crystal; symmetry; functional; lowest optical phonon at the zone centre (negative if imaginary) [cm⁻¹]
monoclinic Ga4AlAs5; Cm, monoclinic; MACE-MPA-0 (machine-learned potential); 71.10